Computed values

r2SCAN+SOC run on SrPt2GaAl (I-4m2), (100) surface, 8.4 Å film finished: vacuum work function = 3.61 eV